[transition-state theory on optB88-vdW//r²SCAN+rVV10] clean W(110), reaction [C6H13S]* + MoCl5 → Cl* + [C6H13S]MoCl4 at a full inhibitor layer of hexanethiol (bound by HexSH → C6H13S* + ½ H2; 6.1 per nm²), supercell area 1.48 nm², p_gas = 10 Pa (remark: not checked against measurements; each molecule is taken to wait as the bound ion; from a constrained structure, not a true saddle; the adsorbed precursor is ionized, so this holds only at about one per cell; the final products' energy is unknown; the top may be a constrained point on the way into the layer; with estimated vibrations): log10(net TOF / s⁻¹) at 250 °C, without competing reactions = -29.6, log10(net TOF / s⁻¹) at 400 °C, without competing reactions = -23.2, log10(net TOF / s⁻¹) at 550 °C, without competing reactions = -19.1
[transition-state theory on r²SCAN+rVV10] amorphous Al₂O₃ surface bearing 7.2 OH groups per nm², reaction MoCp2H2 → MoH(C5H5)2* + H* (MoCp2H2 = bis(cyclopentadienyl)dihydridomolybdenum), supercell area 1.11 nm², p_gas = 10 Pa (remark: this method missed its lab check on sticking probabilities; one patch of a glass that a learned potential made; the product can fall back, so it assumes a further step that takes 1 s; the slab has a lower form; with estimated vibrations): log10(net TOF / s⁻¹) at 150 °C, without competing reactions = -22.4, log10(net TOF / s⁻¹) at 250 °C, without competing reactions = -20.7, log10(net TOF / s⁻¹) at 350 °C, without competing reactions = -19.6, log10(net TOF / s⁻¹) at 450 °C, without competing reactions = -18.8
[transition-state theory on rev-vdW-DF2//r²SCAN+rVV10] a-Si₃N₄ with 4.3 NH₂/nm² and 4.3 NH/nm², reaction APTES → C9H22NO3Si* + H* (by N-H scission, opening one of the surface's Si-N bonds; APTES = (3-aminopropyl)triethoxysilane), supercell area 1.16 nm², p_gas = 10 Pa (remark: this method missed its lab check on sticking probabilities; crowded by its periodic images; its edge-sharing tetrahedra may be unusually reactive; one patch of a glass that a learned potential made; the product can fall back, so it assumes a further step that takes 1 s; the slab has a lower form): log10(net TOF / s⁻¹) at 150 °C, without competing reactions = -4.1, log10(net TOF / s⁻¹) at 250 °C, without competing reactions = -6.3, log10(net TOF / s⁻¹) at 350 °C, without competing reactions = -7.8, log10(net TOF / s⁻¹) at 450 °C, without competing reactions = -8.9
[transition-state theory on optB88-vdW//r²SCAN+rVV10] clean Ru(0001), reaction HfCp(NMe2)3 → C11H22HfN3* + H* (by C-H scission; HfCp(NMe2)3 = (cyclopentadienyl)tris(dimethylamido)hafnium) at a full inhibitor layer of isopropanol (bound by iPrOH → C3H7O* + ½ H2; 3.8 per nm²), less one molecule per cell,, supercell area 1.57 nm², p_gas = 10 Pa (remark: not checked against measurements; an unconfirmed saddle; assumes that the H is carried off; the inhibitors move aside, over an unknown barrier; with estimated vibrations): log10(net TOF / s⁻¹) at 150 °C, without competing reactions = 2.6, log10(net TOF / s⁻¹) at 250 °C, without competing reactions = 0.7, log10(net TOF / s⁻¹) at 350 °C, without competing reactions = -0.5
[transition-state theory on rev-vdW-DF2//r²SCAN+rVV10] amorphous HfO₂ surface bearing 6.7 OH groups per nm², reaction [C2H5O]* + HfCl4 → Cl* + [C2H5O]HfCl3 at a full inhibitor layer of ethanol (bound by EtOH + OH* → C2H5O* + H2O; 5.9 per nm²), supercell area 1.19 nm², p_gas = 10 Pa (remark: not checked against measurements; from a constrained structure, not a true saddle; in the adsorbed product the ligand only bridges to the surface; one patch of a glass that a learned potential made; the top may be a constrained point on the way into the layer; with estimated vibrations): log10(net TOF / s⁻¹) at 150 °C, without competing reactions = -4.0, log10(net TOF / s⁻¹) at 250 °C, without competing reactions = -3.3, log10(net TOF / s⁻¹) at 350 °C, without competing reactions = -2.9
[transition-state theory on rev-vdW-DF2//r²SCAN+rVV10] methylated amorphous SiO2 (a model of SiOCH), with 2.8 Si-CH3 and 1.4 OH per nm², carrying the product of O-H* + Ru(C6H6)(chd) → O-Ru(C6H6)(chd·H)*, reaction Ru(C6H6)(chd·H)* + H2 → Ru(chd·H)(H2)* + C6H6 (with further changes of bonds), supercell area 1.45 nm², p_gas = 10 Pa (remark: not checked against measurements; a lower path may exist; one patch of a glass that a learned potential made; other bonds change too; the slab may have a lower form): log10(net TOF / s⁻¹) at 150 °C, without competing reactions = -9.4, log10(net TOF / s⁻¹) at 250 °C, without competing reactions = -6.8, log10(net TOF / s⁻¹) at 350 °C, without competing reactions = -5.0, log10(net TOF / s⁻¹) at 450 °C, without competing reactions = -3.7
[transition-state theory on r²SCAN+rVV10] hydroxylated monoclinic ZrO₂(1̄11) facet bearing 4.5 bridging OH groups per square nanometer, reaction O-H* + Ru(EtCp)2 → O-Ru(EtCp)* + EtCpH (Ru(EtCp)2 = bis(ethylcyclopentadienyl)ruthenium) at a full inhibitor layer of trimethoxy(propyl)silane (bound by Si(nPr)(OMe)3 + H* → SiC5H13O2* + CH4O; 2.3 per nm²), supercell area 1.33 nm², p_gas = 10 Pa (remark: not checked against measurements; from a constrained structure, not a true saddle; the final products' energy is unknown; with estimated vibrations): log10(net TOF / s⁻¹) at 150 °C, without competing reactions = -49.4, log10(net TOF / s⁻¹) at 250 °C, without competing reactions = -40.3, log10(net TOF / s⁻¹) at 350 °C, without competing reactions = -34.1
[transition-state theory on optB88-vdW//r²SCAN+rVV10] clean (100)-oriented TiN surface, reaction [C4H7O]* + Ru(PhEt)(Et-chd) → [C4H7O]Ru(PhEt)* + Et-chd (Ru(PhEt)(Et-chd) = (1-ethyl-1,4-cyclohexadiene)(ethylbenzene)ruthenium) at a full inhibitor layer of butanal (bound by butanal → C4H7O* + ½ H2; 5.6 per nm²), supercell area 1.78 nm², p_gas = 10 Pa (remark: not checked against measurements; from a constrained structure, not a true saddle; its electronic state is in doubt; the final products' energy is unknown; with estimated vibrations): log10(net TOF / s⁻¹) at 150 °C, without competing reactions = -52.9, log10(net TOF / s⁻¹) at 250 °C, without competing reactions = -43.0, log10(net TOF / s⁻¹) at 350 °C, without competing reactions = -36.3
[transition-state theory on r²SCAN+rVV10] amorphous TiO₂ surface bearing 4.1 OH groups per nm², reaction O-H* + Hf(NMe2)4 → O-Hf(NMe2)3* + HNMe2 (Hf(NMe2)4 = tetrakis(dimethylamido)hafnium) at a full inhibitor layer of aniline (bound by aniline + OH* → C6H6N* + H2O; 2.7 per nm²), less one molecule per cell,, supercell area 1.46 nm², p_gas = 10 Pa (remark: not checked against measurements; from a constrained structure, not a true saddle; one patch of a glass that a learned potential made; the separated products may be too high; with estimated vibrations): log10(net TOF / s⁻¹) at 150 °C, without competing reactions = 3.0, log10(net TOF / s⁻¹) at 250 °C, without competing reactions = 4.0, log10(net TOF / s⁻¹) at 350 °C, without competing reactions = 4.0
[transition-state theory on rev-vdW-DF2//r²SCAN+rVV10] clean Cu(111), reaction [C6H6N]* + Hf(OtBu)4 → OtBu* + [C6H6N]Hf(OtBu)3 (Hf(OtBu)4 = tetrakis(tert-butoxo)hafnium) at a full inhibitor layer of aniline (bound by aniline → C6H6N* + ½ H2; 5.4 per nm²), less one molecule per cell,, supercell area 1.48 nm², p_gas = 10 Pa (remark: not checked against measurements; a higher saddle may lie on the way; a surface atom is drawn up, over an unknown barrier; an inhibitor lifts off the surface, over an unknown barrier; an unconfirmed saddle; with estimated vibrations): log10(net TOF / s⁻¹) at 150 °C, without competing reactions = -28.1, log10(net TOF / s⁻¹) at 250 °C, without competing reactions = -23.6, log10(net TOF / s⁻¹) at 350 °C, without competing reactions = -20.5
[transition-state theory on optB88-vdW//r²SCAN+rVV10] clean Co(0001), reaction Ru(tmm)(CO)3 → C7H5O3Ru* + H* (by C-H scission; Ru(tmm)(CO)3 = tricarbonyl(trimethylenemethane)ruthenium) at a full inhibitor layer of (dimethylamino)trimethylsilane (bound by SiMe3(NMe2) → SiC5H14N* + ½ H2; 2.0 per nm²), less one molecule per cell,, supercell area 1.47 nm², p_gas = 10 Pa (remark: not checked against measurements; an unconfirmed saddle; assumes that the H is carried off; no path to this product was searched; with estimated vibrations): log10(net TOF / s⁻¹) at 150 °C, without competing reactions = 4.2, log10(net TOF / s⁻¹) at 250 °C, without competing reactions = 4.2, log10(net TOF / s⁻¹) at 350 °C, without competing reactions = 4.1